With PBEsol, we obtain for Sr3As2 (strontium arsenide) (P-3m1, #164) (on the lattice of Ca3As2) (remark: without LO-TO splitting) a highest optical phonon frequency at Γ of 210 cm^-1. With HSE06, we obtain for TaNbCo3Cu (R3m, #160) (+1.5% biaxial strain in the (0001) plane) (remark: without LO-TO splitting) a highest optical phonon frequency at Γ of 406 cm^-1. Experiment gives unstrained MgWO4 (wolframite, P2/c) a highest zone-centre phonon of 916.8 cm⁻¹ (298 K, highest Raman-active mode, Ag; infrared modes not listed, Raman spectroscopy). With r2SCAN, we obtain for wolframite-type magnesium tungstate (P2/c, #13) (+1.12% shear strain between [100] and [010]) (remark: without LO-TO splitting) a highest optical phonon frequency at Γ of 921 cm^-1. With MACE-MPA-0 (machine-learned potential), we obtain for Ga2Sb2TeS3Se2 (P1) (on the lattice of Ga2Al2TeS3Se2) (remark: without LO-TO splitting) a highest optical phonon frequency at Γ of 339 cm^-1.